Computed values

Crystal & System & Functional & Remark & Result \\
\hline
surface reaction CH3N* → CH2N* + H* on the Al-terminated γ-TiAl(110) surface & - & harmonic transition-state theory on r2SCAN+rVV10//rev-vdW-DF2 & the same calculation in rev-vdW-DF2 missed its lab check on barriers; the slab's lower magnetic state isn't used & log10 k_fwd (s⁻¹) at 200 °C 2.0; log10 k_fwd (s⁻¹) at 300 °C 3.7; log10 k_fwd (s⁻¹) at 400 °C 5.0; log10 of the reverse rate coefficient in s⁻¹ per surface site at 300 °C, for unit coverages of the reacting species 2.3 \\
bare TiN(100) & reaction Mo(PhEt)2 → C16H19Mo* + H* (by C-H scission, on the surface's metal atoms; Mo(PhEt)2 = bis(ethylbenzene)molybdenum) at a full inhibitor layer of pyridine (bound by pyridine → C5H4N* + ½ H2; 4.5 per nm²), less one molecule per cell,, 1.78 nm² cell, gas at 10 Pa & transition-state theory on optB88-vdW//r2SCAN+rVV10 & not checked against measurements; an unconfirmed saddle; with estimated vibrations & Arrhenius parameter Ea for the rate constant from the adsorbed state at 250 °C 2.01 eV; log k (base 10, k in s⁻¹) for the surface reaction from the adsorbed state at 250 °C -6.5 \\
amorphous In-Ga-Zn oxide (In:Ga:Zn = 10:1:1) & O atom (neighbours Ga at 1.84 Å (which has 3 O), In at 2.09 Å (5 O), In at 2.27 Å (6 O); 2.98 Å from the defect) at an O vacancy (charge +1; the missing O was bonded to 2 Ga and 1 Zn; nearest metals Ga at 1.8 Å, Ga at 1.9 Å, Zn at 2.1 Å, Ga at 3.2 Å and In at 3.5 Å) & HSE06 on r2SCAN geometries & a learned potential made the glass; it may ionize in a larger cell; this form is never the stable one in HSE06 & l = 0 component of the spin population in the atom's PAW augmentation sphere 0.006 electrons; l = 1 projected spin population in the atom's PAW augmentation sphere 0.059 electrons \\
Si & substitutional Tc dopant (TcSi), charge: 0 e, spin state: S = 1/2, approximate point group: -42m (D2d) & HSE06 & - & total spin population on the Si atoms 0.02 electrons; total spin population on the Tc atoms 0.98 electrons \\
surface reaction AlH(CH3)_ads → AlH_ads + CH3_ads at the Al/Ni-terminated (110) surface of NiAl & - & harmonic transition-state theory on RPBE//rev-vdW-DF2 & - & log10 k_fwd (s⁻¹) at 200 °C -1.1; log10 k_fwd (s⁻¹) at 300 °C 1.2; log10 k_fwd (s⁻¹) at 400 °C 2.8; log10 of the reverse rate coefficient in s⁻¹ per surface site at 300 °C, for unit coverages of the reacting species 11.5 \\
the aqueous equilibrium [FeF2(H2O)4]⁺ + F⁻ ⇌ [FeF3(H2O)3] + H2O & - & r2SCAN-D4/SMD//B3LYP-D4 with 12 explicit outer waters & the same calculation in ωB97M-V/SMD missed its lab check; the method's mean absolute error on like measurements is 1.9 log units & common logarithm of the equilibrium binding constant at 25 °C 2.4 \\
SiCl-covered Si-terminated C49-TiSi2(021) surface (cell axes a < c < b) & 1.36 nm² of surface per periodic cell & rev-vdW-DF2 & not checked against measurements; the surface itself rearranges & ΔEf per adsorbate at θ = 5.2 nm⁻² (ref. SiH4(g), HCl(g), H2(g)) -1.36 eV; ΔEf per adsorbate at θ = 8.1 nm⁻² (ref. SiH4(g), HCl(g), H2(g)) -1.24 eV \\
the aqueous oxidation of the Ge-H bond of Ge(GeH3)F2-H (a cluster model of germanium) by H2O2 & 3 further explicit waters, etchant at 1 mol/L, multistep oxidation & ωB97M-V/C-PCM//B3LYP-D4 & this method missed its lab check & relative Gibbs energy of the pre-reactive complex (25 °C, separated reactants as zero) 18.0 kJ/mol; free energy of the adduct intermediate relative to the isolated reactants at 25 °C 54.9 kJ/mol; relative free energy of the product complex (PC) at 25 °C, with the sum of the isolated reactants set to zero -357.7 kJ/mol \\